DFT results

Crystal, System, Functional, Remark, Areal density of O(film)–N(electrode) contacts [per nm²], d_min(O_film–N_electrode) [Å], Mean contact distance between the film's oxygen and the electrode's nitrogen atoms [Å], Areal density of Hf(film)–N(electrode) contacts [per nm²], d_min(Hf_film–N_electrode) [Å], Mean contact distance between the film's hafnium and the electrode's nitrogen atoms [Å]
a shorted capacitor of polar (Pca21) HfO2 (111) between N-ended WN(0001) electrodes, "6 cation planes thick, NiAs-type WN strained to fit the film, abrupt single-domain model, polarization counted from cubic fluorite, at the interface that the polarization points toward", r2SCAN+rVV10, not checked against measurements; the electrode is strained by up to 5.0%; an electrode reconstructed, 4.5, 1.38, 1.39, 15.6, 2.21, 2.46